{"compound": "a-HfO₂ functionalized with OH at 6.7 groups/nm²", "system": "surface Hf atom (bonded to 6 O, and to C of the adsorbate; 3.2 Å below the adsorbate-free surface's top heavy atom) beside intact adsorbed 1,3-dimethylimidazol-2-ylidene, coverage = 0.84/nm2", "method": "PBEsol ΔSCF on r2SCAN+rVV10 geometries", "remark": "its lab check passed, but had no case like this; one small patch, and a learned potential made the glass; its calibration, in a metal, may not carry over; less sure for a transition metal in a compound", "core-level Hf 4f7/2 binding energy (from the vacuum level of the adsorbate-free surface, calibrated to one measured line) [eV]": 20.30}
{"compound": "InGaZnO₄ (amorphous, bare surface)", "system": "Hf atom (bonded to 3 N and 5 C, and to O of the surface) of intact adsorbed HfCp(NMe2)3, coverage = 0.86/nm2", "method": "r2SCAN ΔSCF on r2SCAN+rVV10 geometries", "remark": "its lab check passed, but had no case like this; one small patch, and a learned potential made the glass; its calibration, in a metal, may not carry over; less sure for a transition metal in a compound", "core-level Hf 4f7/2 binding energy (from the vacuum level of the adsorbate-free surface, calibrated to one measured line) [eV]": 21.84}
{"compound": "silanol-terminated SiO₂ (α-cristobalite, (101) face) with 4.9 single ≡Si–OH sites per nm²", "system": "Hf atom (in C6H20HfN3O3Zr; bonded to 2 O and 3 N) of the adsorbed product of the step Zr-O-H* + Hf(NMe2)4 → Zr-O-Hf(NMe2)3* + HNMe2 (earlier: ZrCl4 binds at O-H and loses Cl as HCl, then H2O replaces the grafted group's Cl with OH, releasing HCl (three times)), coverage = 0.61/nm2", "method": "r2SCAN ΔSCF on r2SCAN+rVV10 geometries", "remark": "its lab check passed, but had no case like this; its calibration, in a metal, may not carry over; the product may have lower forms; less sure for a transition metal in a compound", "core-level Hf 4f7/2 binding energy (from the vacuum level of the adsorbate-free surface, calibrated to one measured line) [eV]": 20.80}
{"compound": "Ru(0001), with a quarter layer of O in hcp hollows (2×2)", "system": "Hf atom (bonded to 4 Br, and to O and 2 Ru of the surface) of intact adsorbed HfBr4, coverage 0.99 per nm²", "method": "RPBE ΔSCF on r2SCAN+rVV10 geometries", "remark": "its lab check passed, but had no case like this; partly dissociated, with a bond stretched by over 18%; its calibration, in a metal, may not carry over; a bond of the surface opens; less sure for a transition metal in a compound", "core-level Hf 4f7/2 binding energy (from the Fermi level, calibrated to one measured line) [eV]": 15.61}
{"compound": "bare AlN (101̄0) substrate", "system": "Hf atom (in C6H18HfN3; bonded to 3 N, and to 2 N of the surface) of the adsorbed product of the step Hf(NMe2)4 → Hf(NMe2)3* + NMe2*, coverage = 1.08/nm2", "method": "r2SCAN ΔSCF on r2SCAN+rVV10 geometries", "remark": "its lab check passed, but had no case like this; its calibration, in a metal, may not carry over; the product may have lower forms; less sure for a transition metal in a compound", "core-level Hf 4f7/2 binding energy (from the vacuum level of the adsorbate-free surface, calibrated to one measured line) [eV]": 21.12}
{"compound": "bare Cu₂O (111) substrate", "system": "Hf atom (in Cl3Hf; bonded to 3 Cl, and to 2 O of the surface) of the adsorbed product of the step HfCl4 → HfCl3* + Cl*, coverage = 0.81/nm2", "method": "r2SCAN ΔSCF on r2SCAN+rVV10 geometries", "remark": "its lab check passed, but had no case like this; another termination may be more stable; the surface is metastable, as it has a lower form; its calibration, in a metal, may not carry over; the product may have lower forms; less sure, as electrons probably drifted into a level that the hole pulls down; less sure for a transition metal in a compound", "core-level Hf 4f7/2 binding energy (from the vacuum level of the adsorbate-free surface, calibrated to one measured line) [eV]": 21.47}
{"compound": "β-Si₃N₄(0001) termination carrying 6.0 OH + 6.0 NH per nm²", "system": "Hf atom (in Cl3Hf; bonded to 3 Cl, and to O of the surface) of the adsorbed product of the step O-H* + HfCl4 → O-HfCl3* + HCl, coverage = 0.67/nm2", "method": "HSE06 ΔSCF on r2SCAN+rVV10 geometries", "remark": "its lab check passed, but had no case like this; the surface is metastable, as it has a lower form; its calibration, in a metal, may not carry over; the product may have lower forms; less sure, as electrons probably drifted into a level that the hole pulls down; less sure for a transition metal in a compound", "core-level Hf 4f7/2 binding energy (from the vacuum level of the adsorbate-free surface, calibrated to one measured line) [eV]": 23.42}
{"compound": "pristine W(110)", "system": "Hf atom (bonded to 4 F, and to W of the surface) of intact adsorbed HfF4, coverage = 0.88/nm2", "method": "r2SCAN ΔSCF on r2SCAN+rVV10 geometries", "remark": "its lab check passed, but had no case like this; its calibration, in a metal, may not carry over; less sure for a transition metal in a compound", "core-level Hf 4f7/2 binding energy (from the Fermi level, calibrated to one measured line) [eV]": 15.67}
{"compound": "hydroxylated wurtzite ZnO(0001), with 5.6 bridging OH per nm²", "system": "Hf atom (in C6H18HfN3; bonded to 3 N, and to 2 O of the surface) of the adsorbed product of the step O-H* + Hf(NMe2)4 → O-Hf(NMe2)3* + HNMe2, coverage 0.92 per nm²", "method": "HSE06 ΔSCF on r2SCAN+rVV10 geometries", "remark": "its lab check passed, but had no case like this; the slab has an unscreened polarization field; the slab's own field lowers the top's lines by roughly 0.2 eV against the substrate's; its calibration, in a metal, may not carry over; the product may have lower forms; less sure for a transition metal in a compound", "core-level Hf 4f7/2 binding energy (from the vacuum level of the adsorbate-free surface, calibrated to one measured line) [eV]": 18.47}